First-principles data

Within r²SCAN, for the best-conducting or the mean polarisation, Ca3Pt4Al7 intermetallic (space group C2/m, no. 12) is found to have a lowest plasmon excitation energy (polarization-averaged or polarized along the best-conducting direction) of 15.08 eV.

The (11-1) face of CsPt2P2 (cesium platinum phosphide) (space group C2/m, no. 12) was studied in r²SCAN, where its E_vac − EF equals 3.18 eV.

Within r²SCAN, YZr2N3 (space group P-3m1) is found to have a density ρ of 6.79 g/cm³, a signed distance to the hull of all other phases (positive above) of 10 meV atom⁻¹, a cohesive energy Ec of 6.93 eV per atom and a density of states at the Fermi level of 0.25 per eV per atom.

cobalt phosphoselenide (space group Pbca, no. 61) was studied in HSE06 with spin-orbit coupling where it matters, where its electron effective mass equals 1.10 m₀.

Bi3Cu2Sb3O14 (space group R-3m, no. 166) was studied in r²SCAN, where its volume equals 12.7 Å3/atom.

CuHg2AlTe4 (copper mercury aluminum telluride) (space group I-42m, no. 121) (temperature: 300, grain: 20) was studied in Boltzmann equation in r²SCAN, where its isotropic average of the lattice thermal conductivity tensor at room temperature (Boltzmann transport, r2SCAN meta-GGA) equals 1.52 W/m-K, its minimum principal component of κph(300 K) from the BTE at the r²SCAN level equals 1.04 W/m-K, its r2SCAN Boltzmann-transport lattice thermal conductivity anisotropy (highest/lowest direction) at room temperature equals 1.69, its average relative linewidth ⟨Γ/ω⟩ at room temperature from the r2SCAN phonon Boltzmann equation equals 4.03 %, its proportion of κL due to wave-like phonon tunnelling at room temperature (Boltzmann equation, r2SCAN) equals 5.42 % and its direction-averaged κL (r2SCAN, 300 K, 20 nm grains) equals 0.671 W/m-K.

Within r²SCAN+U, Ni3Sb4O6F6 (space group I-43m) is found to have a bulk modulus of 84 GPa.

a Sr2ZnSbP(021) slab (space group Cmc2_1, no. 36) was studied in r²SCAN+rVV10 (remark: may be polar), where its surface formation energy equals 0.89 J/m².

stannite Cu2HgSnTe4 (wavelength: 250, thickness: 10) was studied in PBEsol, where its total solar absorptance of a smooth, flat surface equals 61 %, its luminous transmittance in daylight (10 nm film) equals 39 %, its hyperbolic bandwidth equals 0.00 eV and its reflectivity difference ΔR between polarisations at λ = 250 nm equals 6 points.

Within r²SCAN, barium metaantimonate (space group P-31m, no. 162) is found to have an elastic shear modulus of 44 GPa and an elastic modulus (E) of 114 GPa.

YZn11Al intermetallic (space group C2/m, no. 12) was studied in r²SCAN, where its net magnetic moment μ equals 0.00 μB/atom.

Within PBE0, of the electrons alone, at long wavelengths, m-hafnium dioxide is found to have a double refraction of 0.074 and a RI of 2.061. In the lab, HfO2 (monoclinic, P21/c) shows a refractive index of 1.88 (film, at 630 nm, sputtered 120 min, 410 nm thick, spectrophotometry).